According to DFT-r2SCAN, the (221) face of O2Ru (Pbcn, orthorhombic) has a surface energy of 1.5 J/m².
Measurements on HO2V (montroseite, Pnma) find a density of 4 g/cm³. At the r²SCAN+U level, HO2V (Pc, monoclinic) shows a ρ_calc of 4.19 g/cm^3 and a decomposition energy (negative if stable) of 13 meV per atom.
At the DFT-PBEsol level, Cu3Sb2 (Pnma) shows a ρ_calc of 8.31 g/cm^3 and an electronic DOS g(E_F) of 0.32 per eV per atom.
According to DFT-r2SCAN, AlB4Be4In3S16 (P-4, tetragonal) has an elastic shear modulus of 45 GPa and an E-modulus of 111 GPa.
At the DFT-r2SCAN level, Ag2AlBO4 (P2_1/c, monoclinic) shows a ρ_calc of 5.76 g/cm^3, a decomposition energy (negative if stable) of 68 meV per atom and a cohesive energy E_c of 5.23 eV atom⁻¹.
According to DFT-r2SCAN, Co5Mg4Ru3 (P-6m2, hexagonal) has an elastic shear modulus of 44 GPa and an E-modulus of 120 GPa.
According to DFT-HSE06, Pa2HfO7 (R-3m) has a computed smallest direct band-gap energy E_g,dir of 4.66 eV.
According to DFT-r2SCAN, RuSi3W2 (P2_1, monoclinic) has a magnetic moment of 0.0 μ_B/atom.